According to r²SCAN+rVV10, Pm-3m LaPd3(110) on R-3m Sr3P2O8(01-12), fit 2 (remark: this method failed a lab check: work of separation) has a work per unit area to separate the interface into two free surfaces of 0.949 J/m2.

According to r²SCAN+rVV10, Fm-3m NbN(100) on a P4<sub>2</sub>/mnm TaO<sub>2</sub>(110) substrate has a work per unit area to separate the interface into two free surfaces of 1.71 J/m2 and a shortest nearest-neighbour distance across the interface of 2.03 Å.